Calculated properties

## α-cristobalite SiO2(101) surface with 4.9 single silanol groups/nm², reaction Ta-O-H* + InMe3 → Ta-O-InMe2* + CH4 (next cycle's ligand exchange; following O-H* + TaCl5 → O-TaCl4* + HCl and then O-TaCl4* + H2O → O-TaCl3(OH)* + HCl and then O-TaCl3(OH)* + H2O → O-TaCl2(OH)2* + HCl and then O-TaCl2(OH)2* + H2O → O-TaCl(OH)3* + HCl and then O-TaCl(OH)3* + H2O → O-Ta(OH)4* + HCl; the grafted Ta is bonded to one O and one OH of the surface), calculated in a cell of 1.63 square nanometers
rev-vdW-DF2//r²SCAN+rVV10 results
remark: r2SCAN+rVV10 missed its lab check on barriers
activation barrier (from the adsorbed state): 0.25 eV
transition-state energy (relative to the separated reactants): -0.63 eV
reverse barrier (from the adsorbed products): 1.44 eV